r2SCAN+D4 gives LuOCl [P4/nmm] (remark: without LO-TO splitting) an ω_max(Γ) of 562 1/cm.
r²SCAN gives Li2Sr3Hf8N12 [R-3m, #166] (wavelength: 633, thickness: 10) a minimum principal-axis plasma energy ħω_p,min of 0.74 eV, a ratio of the second-largest to the largest principal plasma energy of 1, an optical transmission window width above the lowest-energy plasmon of 0.02 eV, a reflectance (633 nm) of 22 %, a localized surface plasmon resonance quality factor −ε_1/ε_2 at 633 nm of 0.12 and a L* colour parameter of 39.